Computed values

Crystal	Space group	Case	Functional	Remark	Result
Au5Cu	P-62m, #189	O_{i}^0 defect, cell size N_atoms = 36	PBEsol	doubtful	D(E) averaged from about 0.4 eV below to about 0.4 eV above E_F 0.343 states/eV per atom
Mg4YAu5	P4/mmm, #123	Al_{Mg} defect (next to 8 Au and 6 Mg), sublattice concentration 1/16	r2SCAN	-	D(E) averaged from about 0.4 eV below to about 0.4 eV above E_F 0.347 states/eV per atom
MgScGa6	P4/mmm	Pb substituting for Ga (site 1 of 2), 1 in 24	PBEsol	-	D(E) averaged from about 0.4 eV below to about 0.4 eV above E_F 0.414 states/eV per atom
V12Al3Ge	Pmmm	-	r²SCAN+SOC	-	D(E) averaged from about 0.4 eV below to about 0.4 eV above E_F 1.288 states/eV per atom
ZrAgGe2	P4/nmm, #129	-	r2SCAN	-	D(E) averaged from about 0.4 eV below to about 0.4 eV above E_F 0.385 states/eV per atom
Mn2Co2Ni2Au2N	Fmmm, #69	-	OFR2	-	D(E) averaged from about 0.4 eV below to about 0.4 eV above E_F 0.684 states/eV per atom; spin polarization around the Fermi energy -24.68 %; highest spin moment of any atom 3.329 μ_B
TaRuPt2	P4/mmm, #123	O_{i}^0 defect, cell size N_atoms = 32	HSE03	-	D(E) averaged from about 0.4 eV below to about 0.4 eV above E_F 0.504 states/eV per atom
Ta3W3C2N4	P3m1, #156	Cl_{N} defect (site 3 of 4), sublattice concentration 1/16	rev-vdW-DF2	-	D(E) averaged from about 0.4 eV below to about 0.4 eV above E_F 0.244 states/eV per atom